Calculated properties

When Mg9Si5(20-23) in P6_3/m, #176 is calculated with r2SCAN meta-GGA, the surface energy σ is 0.92 J/m^2.
We ran r2SCAN meta-GGA on the (102) surface of Te2O5 in P21 and found that its surface energy σ is 0.75 J/m^2.
When Ho2GeCl2(0001) in P-3m1, #164 is calculated with r²SCAN+rVV10, the surface energy σ is 0.11 J/m^2.
When Pt7Cu(111) in Fm-3m, #225 is calculated with r2SCAN meta-GGA, the surface energy σ is 1.72 J/m^2.